[HSE06 on r2SCAN geometries] amorphous InGaZnO4 of low density (4.75 g/cm³), H atom (no metal; nearest O at 2.59 and 3.43 Å; H at 0.747 Å) at an O vacancy holding two H (charge +1; as H2; the missing O was bonded to 1 Ga and 2 Zn; nearest metals Ga at 1.8 Å, Zn at 2.6 Å, Zn at 2.8 Å, In at 3.1 Å and Ga at 3.7 Å) (remark: not checked against measurements; a learned potential made the glass; the structure isn't a minimum in HSE06; this form is never the stable one in HSE06): isotropic ¹H hyperfine coupling = 3.2 MHz, principal ¹H hyperfine value (smallest in size) = 1.7 MHz, principal ¹H hyperfine value (middle in size) = 2.2 MHz, principal ¹H hyperfine value (largest in size) = 5.6 MHz